{"compound": "alpha-aluminum oxide", "system": "scandium incorporated on the aluminum sublattice, charge -1, spin 1/2, about C1 symmetry, nucleus: O with 3 Al at 1.81 to 1.95 Å and 1 Sc at 2.19 Å, 2.19 Å from the atom with the most spin, the 2nd highest in isotropic coupling's size of 3 such", "method": "DFT-HSE06", "isotropic ¹⁷O hyperfine coupling a [MHz]": -7.13, "axial ¹⁷O hyperfine coupling b (A∥ = a + 2b) [MHz]": -1.69, "quadrupole coupling eQVzz/h of ¹⁷O [MHz]": 2.93, "field-gradient asymmetry η": 0.73, "net spin on the atom (in its Voronoi cell) [electrons]": 0.021, "net s spin on the atom (in its PAW sphere) [electrons]": 0.001}
{"compound": "hexagonal La2O3", "space_group": "P-3m1", "system": "Ti on La's site, charge 0, spin 1/2, about Cs symmetry, nucleus: O with 1 Ti at 2.03 Å and 3 La at 2.45 to 2.51 Å, 2.03 Å from the atom with the most spin", "method": "DD-PBE0 on HSE06 geometries", "isotropic ¹⁷O hyperfine coupling a [MHz]": 1.61, "axial ¹⁷O hyperfine coupling b (A∥ = a + 2b) [MHz]": -4.93, "quadrupole coupling eQVzz/h of ¹⁷O [MHz]": -0.88, "net spin on the atom (in its Voronoi cell) [electrons]": 0.035}
{"compound": "baddeleyite-type hafnia", "system": "zirconium incorporated on the hafnium sublattice paired with an oxygen-site vacancy, charge +1, spin 1/2, on the O site with 3 Hf at a mean 2.08 Å, about C1 symmetry, nucleus: O with 3 Hf at 2.04 to 2.17 Å, 3.73 Å from the atom with the most spin", "method": "PBEsol on HSE06 geometries", "isotropic ¹⁷O hyperfine coupling a [MHz]": -8.02, "axial ¹⁷O hyperfine coupling b (A∥ = a + 2b) [MHz]": -1.38, "quadrupole coupling eQVzz/h of ¹⁷O [MHz]": 0.94, "net spin on the atom (in its Voronoi cell) [electrons]": 0.034}
{"compound": "monoclinic gallium(III) oxide", "system": "palladium incorporated on the gallium sublattice, charge 0, spin 1/2, on the Ga site with 6 O at a mean 2.00 Å, about C1 symmetry, nucleus: O with 2 Ga at 1.84 to 1.95 Å and 1 Pd at 2.02 Å, 2.02 Å from the atom with the most spin", "method": "PBEsol on HSE06 geometries", "isotropic ¹⁷O hyperfine coupling a [MHz]": -21.2, "axial ¹⁷O hyperfine coupling b (A∥ = a + 2b) [MHz]": -5.59, "quadrupole coupling eQVzz/h of ¹⁷O [MHz]": 6.65, "net spin on the atom (in its Voronoi cell) [electrons]": 0.032}
{"compound": "monoclinic zirconium dioxide", "system": "iron incorporated on the zirconium sublattice, charge -2, spin 2, about C1 symmetry, nucleus: O with 2 Zr at 2.00 to 2.03 Å and 1 Fe at 2.15 Å, 2.15 Å from the atom with the most spin", "method": "DFT-HSE06", "isotropic ¹⁷O hyperfine coupling a [MHz]": -8.97, "axial ¹⁷O hyperfine coupling b (A∥ = a + 2b) [MHz]": -1.93, "quadrupole coupling eQVzz/h of ¹⁷O [MHz]": -0.42, "field-gradient asymmetry η": 0.45, "net spin on the atom (in its Voronoi cell) [electrons]": 0.049, "net s spin on the atom (in its PAW sphere) [electrons]": 0.004}